DFT results

## LiTaO3 (space group R3c), LiNbO3-type structure, in biaxial tension in (0001), equal strains in the plane, free along its normal
r2SCAN results
remark: the structure may change to another form before the highest stress; past the first instability in r2SCAN
length of the most stretched Li–O bond at 12.8% biaxial strain: 2.989 Å
length of the most stretched Li–O bond at 13% biaxial strain: 3.027 Å
length of the most stretched Li–O bond at 13.2% biaxial strain: 3.069 Å
length of the most stretched Li–O bond at 13.5% biaxial strain: 3.037 Å
length of the most stretched Li–O bond at 13.8% biaxial strain: 3.000 Å
length of the most stretched Li–O bond at 14% biaxial strain: 3.040 Å